Computed values

At the PBE0-D3(BJ)/SMD//B3LYP-D4 level, the aqueous cleavage of the Sn-O bond of Sn(OH)3-OIn(OH)2(H2O) (a cluster model of an oxide of In, Ga, Zn or Sn, such as IGZO or ITO) by HF (3 further explicit waters, etchant at 1 mol/L, a path on which the metal first binds the new group) (remark: this method missed its lab check; includes the metal's uptake of water; the metal may hold too few waters; forms with a further bridge, which can be much lower, were left out) shows a relative Gibbs energy of the pre-reactive complex (25 °C, separated reactants as zero) of -74.2 kJ mol⁻¹, an activation free energy from the separated reactants to the first transition state (Sn–F bond formation) at 25 °C of -53.7 kJ mol⁻¹, an intermediate free energy referenced to the free reactants (bond not yet broken, entering group other than water bonded to the metal, 25 °C) of -109.0 kJ mol⁻¹, a relative free energy of TS2 at 25 °C (Sn-O cleavage, separated reactants taken as zero) of -60.2 kJ mol⁻¹ and a free energy of the product complex with respect to the isolated reactants at 25 °C of -67.8 kJ mol⁻¹. According to DD-PBE0 on HSE06 geometries, a vacant O site (Va_O) in m-hafnium oxide (charge -2, spin 1, on the O site with 4 Hf at a mean 2.20 Å, about C1 symmetry, nucleus: O with 3 Hf at 2.02 to 2.12 Å, 3.81 Å from the atom with the most spin) (remark: the ground state is unsure) has an isotropic ¹⁷O HFCC of -4.05 MHz, a ¹⁷O anisotropic HFCC A_aniso (A∥ = A_iso + 2A_aniso) of -1.19 MHz, a CQ(¹⁷O) of 0.93 MHz and a spin-up minus spin-down electron count in the atom's Voronoi cell of 0.046 electrons. According to DFT-PBEsol, a perovskite cell of 8 SrHfO3 units with 4 of its strontium atoms replaced by calcium (one quasi-random cell, stress-free, space group Pm, pseudocubic axes a ≤ b ≤ c) (remark: the same calculation in r2SCAN+rVV10 missed its lab check; the perovskite cell's tilts and polarity may come from its cation order; the cell is polar, so this may be a frozen ferroelectric's response) has a frequency of the a-polarised soft phonon of 178 cm-1, a soft-mode frequency along the b axis of 155 cm-1, a frequency of the soft mode polarized along c of 185 cm-1, a fractional soft-mode contribution to ε_ion along a of 0.10, a fractional soft-mode contribution to ε_ion along b of 0.11 and a fractional soft-mode contribution to ε_ion along c of 0.10. According to harmonic transition-state theory on optB88-vdW//rev-vdW-DF2, the surface reaction HCOOH(ads) + F(ads) → HCOO(ads) + HF(ads) on Mo(111) (remark: the same calculation in rev-vdW-DF2 missed its lab check on barriers) has a log10 of the forward reaction rate per site in s⁻¹ at unit coverages and 200 °C of 7.1, a log10 of the forward reaction rate per site in s⁻¹ at unit coverages and 300 °C of 8.0, a log10 of the forward reaction rate per site in s⁻¹ at unit coverages and 400 °C of 8.5 and a log10 of the reverse rate coefficient in s⁻¹ per surface site at 300 °C, for unit coverages of the reacting species of 11.5. According to rev-vdW-DF2, an ordered monolayer of the alkyne C12H5F17 (Si-H* + R-C≡CH → Si-CH=CHR*, R = 1H,1H,2H,2H-perfluorodecyl) on (100)-oriented silicon (2x1 reconstruction, each dimer atom passivated by one hydrogen atom) (3.38 molecules per nm², 2 per cell) (remark: this kind of calculation missed its lab check) has an adlayer thickness from the outermost atom of the uncoated surface to that of the adsorbates, disregarding hydrogen of 14.3 Å. According to DFT-r2SCAN, P on Si's site next to P on Si's site in beta-Si3N4 (space group P63/m) (charge 0, Cs symmetry) has a defect bond length d_P-N (shortest) of 1.540 Å and a net integrated spin magnetization of 0 μ_B. According to ωB97M-V//r²SCAN+rVV10, the reaction O-H* + Ta(NMe2)5 → O-Ta(NMe2)4* + HNMe2 (Ta(NMe2)5 = pentakis(dimethylamido)tantalum) on a-Al2O3 with an OH site density of 7.2 sites/nm² (1.11 nm² cell) (remark: r2SCAN+rVV10 missed its lab check on barriers; crowded by its periodic images; includes a rearrangement of the surface; one patch of a glass that a learned potential made; other bonds change too; the slab has a lower form) has an activation barrier relative to the adsorbed state of 0.58 eV. At the DFT-r2SCAN level, an O atom (bonded to 3 In and 1 Zn; 3.66 Å from the defect) at interstitial H (charge -1; as a hydroxyl; nearest metals In at 2.3 Å, In at 2.7 Å, Zn at 2.8 Å, In at 2.8 Å and Zn at 3.0 Å) in indium zinc oxide (amorphous, 1 In per 1 Zn) (remark: not checked against measurements; a learned potential made the glass; it may ionize in a larger cell; metals trap two of the electrons, and in HSE06 such forms are almost never as stable as charge +1; includes a lasting rearrangement of the glass; without the cell's charged background, about 0.2 eV higher per unit of positive charge; with the core hole its sign may differ) shows an initial-state O 1s core-level binding energy shift relative to the O average in the defect-free film of -0.04 eV and an initial-state O 1s core-level shift (CLS) from the same atom's binding energy in the pristine structure of -0.17 eV. According to LAK on r²SCAN geometries, an In atom (neighbours O at 2.07, 2.08, 2.09, 2.10 and 2.29 Å; nearest metal Ga at 3.05 Å; 6.28 Å from the defect) at an O vacancy holding one H (charge 0; as H on metal; the missing O was bonded to 1 In, 1 Ga and 2 Zn; nearest metals Zn at 1.7 Å, Zn at 1.9 Å, Ga at 2.2 Å, In at 2.4 Å and Ga at 3.5 Å) in a-InGaZnO (In:Ga:Zn = 1:4:1) (remark: not checked against measurements; a learned potential made the glass; the isotropic part lacks core polarization; this form is never the stable one in HSE06) has an isotropic hyperfine parameter a for In-115 of 88.0 MHz, a smallest-magnitude eigenvalue of the In-115 hyperfine matrix of 85.0 MHz, a ¹¹⁵In hyperfine coupling tensor principal component (intermediate in magnitude) of 85.0 MHz and a largest-magnitude eigenvalue of the In-115 hyperfine matrix of 93.0 MHz. According to r²SCAN+rVV10, antimony-doped wurtzite GaN (8.33% of cation sites) (stress-free, one quasi-random Ga44Sb4N48 cell) has an effective coordination number of Ga of 4.0, an average bond length of Ga of 1.955 Å, an effective coordination number of Sb of 3.1, an average bond length of Sb of 2.094 Å, an effective coordination number of N of 3.9 and an average bond length of N of 1.961 Å. According to a collision-limit estimate on ωB97M(2)//PBE0-D3(BJ), the gas-phase reaction BMe2(Me-amd) → BMe2 + Me-amd (Me-amd: N,N'-dimethylacetamidinato) (remark: not checked against measurements) has an upper-limit estimate of log10(k∞ / s⁻¹) at T = 200 °C of -35.6, an upper-limit estimate of log10(k∞ / s⁻¹) at T = 300 °C of -25.9 and an upper-limit estimate of log10(k∞ / s⁻¹) at T = 400 °C of -19.0. At the PBE0-D3(BJ)//ωB97X-D3(BJ) level, the splitting of a free TiF2Cl2 molecule into neutral TiFCl2 and F fragments (remark: not checked against measurements) shows a dissociation energy at 0 K of 5.38 eV.